* Br6 Cs1 Dy1 Li1 Rb1 (space group Pmmm, orthorhombic): HSE06 (remark: doubtful: the k-points may have missed a band edge, or a crossing of bands) calculated VBM–CBM gap 3.82 eV
* Al3 As6 Ga1 In6 P4 (space group Pm, monoclinic): PBEsol conduction-band effective mass 0.04 mₑ
* Ge4 In1 Pd3 Sr2 (space group C222, orthorhombic): HSE06 electronic density of states near the Fermi level (within about 0.4 eV) 0.350 states/eV per atom
* Ba1 Fe2 O6 Sr1 (space group P4/mmm, tetragonal), neutral vacant barium site, supercell of 40 atoms: AM05 (remark: doubtful) cell spin magnetic moment 29.6 μ_B
* Hf3Co2Au3 (space group P-62m), (10-10) surface, 12.0 Å film: HSE12s E_vac − E_F 3.79 eV
* Ag1 Ba1 La1 S3 (space group P2₁/m, monoclinic): vdW-DF2 (remark: doubtful: it includes the strain energy of another functional's geometry) formation enthalpy -1.84 eV per atom
* Cs2HOCl, (010) film, about 9 Å thick (on the ordered crystal's own axes): HSE06 ionisation energy 5.64 eV
* C7 Ta6 V1 (space group R-3m, rhombohedral): r2SCAN formation enthalpy -0.70 eV per atom
* Ag7 Cu2 (space group R-3, rhombohedral), neutral interstitial copper, 36-atom supercell, Cu-rich conditions: r2SCAN formation energy 1.35 eV
* AlGaP2S6Se2 (space group P1): HSE06 calculated VBM–CBM gap 3.12 eV
* L12 Ni₃Si, beryllium atom occupying a nickel lattice site, 1 of 24 replaced: r²SCAN+rVV10 substitutional energy -0.21 eV
* Al1 Ba2 Ge4 Mg3 (space group P-4m2, tetragonal), arsenic atom occupying a germanium lattice site (site 1 of 3), 25% As doping: PBEsol+D3(BJ) electronic density of states near the Fermi level (within about 0.4 eV) 0.231 states/eV per atom
* As2 Ga3 In1 P2 (space group R3m, rhombohedral), tin atom occupying an arsenic lattice site (site 1 of 4), 1 of 12 replaced: HSE06 calculated widest band gap in the vicinity of the Fermi level 0.690 eV, calculated HOMO-LUMO energy gap ΔE_HL 0.000 eV
* Mo1 Nb1 Se4, neutral vacant niobium site in a sheet, supercell of 36 atoms: optB88-vdW (remark: doubtful) E_vac − E_F 5.27 eV
* Ag2 Mn1 Sb1 Se4 (space group Pmn2₁, orthorhombic), neutral vacant silver site, relative to the pure elements, supercell of 32 atoms: PET-OMat-S (machine-learned potential) formation energy 0.51 eV
* Nb2 Ta1 W3 (space group P4/mmm, tetragonal), (110)-oriented surface, 9.1 Å slab: PBEsol E_surf 3.02 J m⁻²
* Ag3 Sr2 Zn1 (space group Fmmm, orthorhombic), gallium atom occupying a zinc lattice site, 1 of 6 replaced: vdW-DF-cx electronic density of states near the Fermi level (within about 0.4 eV) 0.522 states/eV per atom
* As1 S2 Sb2 (space group C2/m, monoclinic), tin atom occupying an arsenic lattice site, 1 of 6 replaced: r²SCAN+rVV10 (remark: doubtful: it includes the strain energy of another functional's geometry) substitutional energy 0.78 eV
* Co3 Mn4 Ni1 (space group I4/mmm, tetragonal), (100)-oriented surface, 4.0 Å slab: r²SCAN+rVV10 net magnetic moment μ 2.71 Bohr magnetons per atom
* Ag1 O6 Sb1 Sr2 (space group I4/m, tetragonal): HSE06 volume 13.4 Å3/atom
* Cu1 Ga3 Sc2 (space group P3m1, trigonal): HSE06 calculated VBM–CBM gap 0.00 eV
* As1 Ga2 In1 N2 (space group P3m1, trigonal), europium atom occupying an indium lattice site (site 2 of 2), 1 of 8 replaced: PBEsol (remark: doubtful) cell spin magnetic moment 6.457 μ_B, largest on-site spin moment 6.292 μ_B
* TiRhSi, (100) film, about 12 Å thick, with Nb for the outermost Ti: HSE06 E_vac − E_F 3.37 eV
* MgLa2Zn3Al4 (space group P-4m2), neutral Mg-on-La antisite, 30-atom cell: HSE06 electronic density of states near the Fermi level (within about 0.4 eV) 0.295 states/eV per atom
* Ba2 Nb5 O9 (space group P4/mmm, tetragonal), scandium atom occupying a barium lattice site, 1 of 4 replaced: r²SCAN+SOC substitutional energy 2.65 eV
* NaS (space group I4/mmm): r2SCAN calculated VBM–CBM gap 1.69 eV
* Co1 Cu1 (space group P4/nmm, tetragonal): MEAM (force field) wavenumber of the lowest-lying optical phonon at the Brillouin zone centre (negative if imaginary) 131.6 1/cm
* Co2 Fe3 (space group I4/mmm, tetragonal): PBEsol net magnetic moment μ 2.26 Bohr magnetons per atom
* BaTiS4 (space group C2/c): HSE06 shortest nearest-neighbor distance 2.066 angstrom
* Ge2 Mg1 Rh2 Sr1 (space group P4mm, tetragonal), gallium atom occupying a germanium lattice site (site 1 of 2), 1 of 8 replaced: r2SCAN lattice parameter along the a axis 4.123 angstrom, lattice constant c 7.274 angstrom, mean dopant-site bond length (CN = 4) 2.503 angstrom, relative change in mean atomic volume 0.147 %
* As5 Ga6 N1 (space group P31m, trigonal): r2SCAN volume 20.4 Å3/atom
* Co10 Cu1 Ni1 (space group P3m1, trigonal): r2SCAN electronic density of states near the Fermi level (within about 0.4 eV) 0.721 states/eV per atom, spin polarization P close to the Fermi level -66.37 %, largest on-site spin moment 1.960 μ_B